Q³ α-cristobalite SiO2(101) surface (4.9 SiOH nm⁻²), loss peak (mostly the O-H stretch of hydrogen-bonded OH bonded to Si; the lower in wavenumber of 2 such) in the infrared difference spectrum (after less before, reacting groups only, field normal to the surface, 20 cm-1 line width) of the step Ge-O-H* + HfCl4 → Ge-O-HfCl3* + HCl (earlier: GeCl4 binds at O-H and loses Cl as HCl, then H2O replaces the grafted group's Cl with OH, releasing HCl (three times)), cell area 1.6 nm²
functional: r2SCAN+rVV10
remark: not checked against measurements; the product may have lower forms
per-cell reduction in infrared intensity I_IR, from peak height as a single-line equivalent: 98 km/mol